compound  system  method  remark  maximum cross-section σ_max of the 1st of 3 O K-edge absorption peaks [Mb]  maximum cross-section σ_max of O K-edge absorption peak 2 of 3 [Mb]  O K-edge absorption cross section at the 3rd of 3 peaks [Mb]
amorphous InGaZnO4  O atom (of a hydroxyl; neighbours Ga at 1.89 Å (which has 5 O), In at 2.08 Å (5 O); H at 1.013 Å; 1.01 Å from the defect) at interstitial H (charge +1; as a hydroxyl; nearest metals Ga at 2.5 Å, In at 2.6 Å, In at 2.7 Å, In at 2.9 Å and Ga at 2.9 Å), 1 eV broadening, energy scale calibrated to ZnO's measured peak  LAK with a full core hole on r2SCAN geometries  not checked against measurements; a learned potential made the glass; includes a lasting rearrangement of the glass  0.84  1.12  0.45